formula, symmetry, system, functional, remark, substitution energy E_sub [eV]
Co2Al5, P63/mmc, "Fe substituting for Co (6-fold site), 1 in 8", DFT-LDA, doubtful: it includes the strain energy of another functional's geometry, 0.7
CrPd6Ga, P4/mmm, "Pt substituting for Pd (next to 4 Cr and 8 Pd), 1 in 24", HSE, doubtful: the cell isn't fully relaxed, -0.4
Cd3Mg3S4Te2, "P3m1, trigonal", "Te-site Bi (next to 1 Cd and 3 Mg), 1/8 substitution", PET-OMat-S (machine-learned potential), -, 2.3
Fe6ScGe4, "R-3m, rhombohedral", "Ge-site Si (10-fold site), 1/16 substitution", MACE-MPA-0 (machine-learned potential), not the ground state, -0.6
Mn2WSi, "Fm-3m, cubic", "W-site Mo, 1/8 substitution", r2SCAN+SOC, doubtful: it includes the strain energy of another functional's geometry, 0.0
ZnCuNiZr, "F-43m, cubic", "Ni-site Mn, 1/8 substitution", PET-OMat-S (machine-learned potential), -, 1.3
NiRuCa2Ge2, "P-4m2, tetragonal", "Ru-site Fe, 1/4 substitution", HSE, doubtful: it includes the strain energy of another functional's geometry, 0.8
WSeTe, "Pmmn, orthorhombic", "Se-site Bi, 1/8 substitution", DFT-LDA, doubtful: it includes the strain energy of another functional's geometry, 2.3
iron trigallide (FeGa3), "P42/mnm, tetragonal", "Ga-site Hg (3-fold site), 1/24 substitution", r²SCAN, doubtful, 1.2
Y8GeAs3Te4, "R-3m, rhombohedral", "Te-site S (site 1 of 2), 1/8 substitution", PET-OMat-S (machine-learned potential), -, -0.7
Ni6ZrSi4, "P-6m2, hexagonal", "Si-site Al (6-fold site), 1/12 substitution", GGA-PBEsol, -, 0.5
Ni7CoSi2Ge2, "Pm, monoclinic", "Ni-site Al (next to 1 Co, 1 Ge, 7 Ni and 4 Si), 1/14 substitution", r²SCAN, -, 0.7
zinc-blende mercury sulfide, -, "Hg-site Ge, 1/16 substitution", r2SCAN+rVV10, -, 0.7
SnTiS2Se2, "P-3m1, trigonal", "Ti-site Nb, 1/4 substitution", r2SCAN+D3(BJ), -, 1.0
Rb4HfTe4, I-42m, "P substituting for Te, 1 in 16", r2SCAN+rVV10, doubtful: it includes the strain energy of another functional's geometry, 2.3
Al3Ru4B2, "P4/mmm, tetragonal", "Al-site Ge (next to 2 Al, 4 B and 8 Ru), 1/12 substitution", GGA-PBEsol, -, 2.2
Sc2IrAg, P4/mmm, "Co substituting for Ir, 1 in 8", SevenNet-l3i5 (machine-learned potential), -, 1.6
Sc4GeAsTe2, "P2/m, monoclinic", "As-site Sb, 1/4 substitution", GGA-PBEsol, -, 1.1
RhScTe, "F-43m, cubic", "Rh-site Pd, 1/8 substitution", MACE-MPA-0 (machine-learned potential), -, 0.4
SrMnP, P4/nmm, "Cr substituting for Mn, 1 in 8", GGA-PBEsol, -, 0.4
Rh5MnSc2B2, "P4/mbm, tetragonal", "Mn-site Co, 1/4 substitution", PET-OMat-S (machine-learned potential), not the ground state, 0.7
YSi3, I4/mmm, "W substituting for Y (17-fold site), 1 in 8", HSE, -, 4.2
WNbS4, "Cm, monoclinic", "Nb-site Ta (site 1 of 2), 1/6 substitution", r²SCAN, doubtful: it includes the strain energy of another functional's geometry, 0.0
V2PdCu, P4/mmm, "Ag substituting for Cu, 1 in 8", HSE, -, 0.9
Hf4FeGa, P4/mcc, "Pb substituting for Ga, 1 in 4", r²SCAN, -, 1.0
GeSi3, P3m1, "Sn substituting for Si (site 3 of 6), 1 in 24", PET-OMat-S (machine-learned potential), -, 0.6
Zn3SSeTe, "Imm2, orthorhombic", "Se-site Cl, 1/5 substitution", GGA-PBEsol, -, 1.2
PbZr3O7, P21/m, "F substituting for O (site 6 of 7), 1 in 28", GGA-PBEsol, -, 1.7
silver indium selenide (AgInSe2), "R-3m, rhombohedral", "In-site Pt, 1/7 substitution", AM05, doubtful: it includes the strain energy of another functional's geometry, 0.2
Ti4Cu2O, Fd-3m, "Cd substituting for Cu, 1 in 8", GGA-PBEsol, -, 1.1
BaSi2, P4332, "Ga substituting for Si, 1 in 16", HSE, doubtful, 0.0
Hg2CuBS4, "I-4, tetragonal", "Hg-site Ag (site 1 of 2), 1/8 substitution", r²SCAN, -, 0.3